Computed values

| Crystal | Symmetry | Case | Method | Result |
|---|---|---|---|---|
| Cd3Hg2SeTe4 | R3m | - | Stillinger-Weber (force field) | shear modulus (Hill average) 18.93 GPa; Young's modulus (Hill average) 49.73 GPa; elastic constant C11 71.94 GPa; elastic constant C12 31.79 GPa; elastic constant C13 29.51 GPa; elastic constant C33 74.74 GPa |
| ordered Au$_{2}$Sn$_{0.5}$Si$_{0.5}$Sb | Imma | - | HISS | volume 21.4 Å³ per atom |
| (010) ordered AgTe$_{0.5}$SSe$_{0.5}$ surface | Cmc2$_{1}$ | 12.6 Å slab | DFT (PBEsol) | ionization potential 5.33 eV |
| Nb$_{3}$S$_{4}$ | P6$_{3}$/m | Br$_{S}$ (6-fold site), Br doping level: 12.5% | r2SCAN meta-GGA | density of states within about 0.4 eV of the Fermi level 0.328 states/eV per atom |